Calculated properties

With PBE0-D3(BJ)/SMD//B3LYP-D4, we obtain for water attack on cluster-modeled SiGe (Ge(SiH3)F2-SiH3) with Ge-Si bond rupture in aqueous solution (+3 explicit H2O, pure H2O, direct, no adduct) (remark: this method missed its lab check) a Gibbs free energy of association of the separated reactants into the reactant complex at 25 °C of 19.8 kJ/mol, a ΔG‡(TS1) from separated reactants for Ge–O formation, Ge–Si cleavage and H transfer at 25 °C of 153.2 kJ/mol, a free energy at 25 °C of the bond-cleaved intermediate with a new group on the centre, relative to the isolated reactants of 148.2 kJ/mol, a Gibbs free energy of TS2 (2 H transfers) relative to the separated reactants at 25 °C of 150.6 kJ/mol and a product-complex free energy at 25 °C, referenced to the free reactants of 1.4 kJ/mol.

Calculations on Ge-O bond breaking by F⁻(aq) in GeO2 modeled as a Ge(OH)F2-OGe(OH)3 cluster (microsolvated by 3 extra waters, 1 mol/L etchant, associative route) with ωB97M-V/SMD//B3LYP-D4 (remark: this method missed its lab check) yield a Gibbs free energy of association of the separated reactants into the reactant complex at 25 °C of 5.0 kJ/mol, a ΔG for forming the first intermediate, an adduct, from the separate reactants at 25 °C of -40.6 kJ/mol, a G(TS2) − ΣG(isolated reactants) for the Ge–O bond-forming step at 25 °C of -31.0 kJ/mol, a free energy of intermediate 2 (an adduct) with respect to the isolated reactants at 25 °C of -42.6 kJ/mol, a free energy of the third transition state (3 hydrogen transfers) relative to the isolated reactants at 25 °C of -15.2 kJ/mol and a Gibbs energy ΔG at 25 °C of the third intermediate (an adduct) referenced to infinitely separated reactants of -30.6 kJ/mol.

Calculations on the Si-N cleavage reaction in the SiN_x wet etch by aqueous HF (model cluster Si(NH2)3-N(SiH3)2) (microsolvated by 3 extra waters, 1 mol/L etchant, associative route) with r²SCAN-D4/SMD//B3LYP-D4 (remark: this method missed its lab check) yield a Gibbs free energy of association of the separated reactants into the reactant complex at 25 °C of -0.8 kJ/mol, a Gibbs free energy of the first transition state (Si-F bond formation) relative to the separated reactants at 25 °C of 10.9 kJ/mol, a ΔG for forming the first intermediate, an adduct, from the separate reactants at 25 °C of -41.3 kJ/mol, a Gibbs free energy of TS2 (2 H transfers) relative to the separated reactants at 25 °C of -10.1 kJ/mol, a free energy of intermediate 2 (an adduct) with respect to the isolated reactants at 25 °C of -12.2 kJ/mol and a G(TS3, Si-O forming) − G(separated reactants) at 25 °C of 10.9 kJ/mol.

Calculations on the oxidation in water of the germanium–hydrogen bond of GeH(GeH3)2-H, a cluster representing germanium, by H2O2 (concerted oxidation with 3 additional explicit waters, etchant concentration 1 mol L⁻¹) with LC-ωPBE-D3(BJ)/SMD//B3LYP-D4 (remark: this method missed its lab check) yield a Gibbs free energy of association of the separated reactants into the reactant complex at 25 °C of 26.6 kJ/mol, a free energy barrier from the separated reactants at 25 °C for forming Ge–O and H–O bonds and breaking Ge–H and O–O bonds with transfer of 4 H of 181.5 kJ/mol and a product-complex free energy at 25 °C, referenced to the free reactants of -338.5 kJ/mol.

With r²SCAN-D4/SMD//B3LYP-D4, we obtain for aqueous Ge-O scission with HF as the etching species (GeCl3-OGeH3 cluster for GeO2) (microsolvated by 3 extra waters, 1 mol/L etchant, associative route) (remark: this method missed its lab check) a Gibbs free energy of association of the separated reactants into the reactant complex at 25 °C of 34.9 kJ/mol, a G_rel of the 1st TS (Ge–F formation with 2-fold H transfer, 25 °C, separated reactants as reference) of 36.1 kJ/mol, a ΔG for forming the first intermediate, an adduct, from the separate reactants at 25 °C of 12.4 kJ/mol, a free energy of the second transition state (Ge–O bond formation and hydrogen transfer) with respect to the isolated reactants at 25 °C of 32.5 kJ/mol, a free energy of intermediate 2 (an adduct) with respect to the isolated reactants at 25 °C of 2.5 kJ/mol and a G_rel of the 3rd TS (Ge–O bond scission with H transfer, T = 25 °C, zero at isolated reactants) of 33.6 kJ/mol.

Calculations on the aqueous Si(OH)3-OSi(OH)3 + HF + H3O⁺ reaction (Si–O cleavage, SiO2 cluster model) (associative route in 1 M pre-associated etchant with 3 extra explicit solvent waters) with ωB97M-V/C-PCM//B3LYP-D4 (remark: this method missed its lab check) yield a Gibbs free energy of association of the separated reactants into the reactant complex at 25 °C of 12.5 kJ/mol, a G_rel of the 1st TS (Si–F formation with 2-fold H transfer, 25 °C, separated reactants as reference) of 54.9 kJ/mol, a ΔG for forming the first intermediate, an adduct, from the separate reactants at 25 °C of 8.2 kJ/mol, a Gibbs free energy of TS2 (2 H transfers) relative to the separated reactants at 25 °C of 44.8 kJ/mol, a free energy of intermediate 2 (an adduct) with respect to the isolated reactants at 25 °C of 23.9 kJ/mol and a Gibbs free energy of TS3 (H transfer) relative to the separated reactants at 25 °C of 31.0 kJ/mol.

With LC-ωPBE-D3(BJ)/SMD//B3LYP-D4, we obtain for the breaking of the Si-N bond by HF2⁻(aq) in SiN_x modeled as the cluster Si(NHSiH3)2F-NHSiH3 (microsolvated by 3 extra waters, 1 mol/L etchant, associative route) (remark: this method missed its lab check) a Gibbs free energy of association of the separated reactants into the reactant complex at 25 °C of 26.6 kJ/mol, a Gibbs free energy of the first transition state (Si-F bond formation) relative to the separated reactants at 25 °C of 48.3 kJ/mol, a ΔG for forming the first intermediate, an adduct, from the separate reactants at 25 °C of 18.9 kJ/mol, a Gibbs free energy of TS2 (2 H transfers) relative to the separated reactants at 25 °C of 34.2 kJ/mol, a free energy of intermediate 2 (an adduct) with respect to the isolated reactants at 25 °C of 4.2 kJ/mol and a relative Gibbs energy of TS3 (Si-N scission, 25 °C, separated reactants = 0) of 23.3 kJ/mol.

With ωB97M-V/SMD//B3LYP-D4, we obtain for hydrolytic Si–O scission aided by H3PO4(aq) in the Si(CH3)3-OSiH3 cluster representing a low-k SiCOH dielectric (extra explicit H2O: 3, etchant: 1 mol/L, pathway: direct, no adduct) (remark: this method missed its lab check) a Gibbs free energy of association of the separated reactants into the reactant complex at 25 °C of 20.9 kJ/mol, a ΔG(separated reactants → TS, 25 °C) for concerted Si–O bond formation and cleavage with 2 H transfers of 99.6 kJ/mol and a product-complex free energy at 25 °C, referenced to the free reactants of 31.1 kJ/mol.